cubic Na2LiSbSe3 (P2_13)
functional: r2SCAN+rVV10
formation energy: -0.97 eV/atom

cubic LiY2Pb6 (Fm-3m)
functional: r2SCAN meta-GGA
density: 9.53 g/cm³
energy above competing phases: 168 meV/atom
cohesive energy: 3.21 eV/atom
states at Fermi level: 0.48 per eV per atom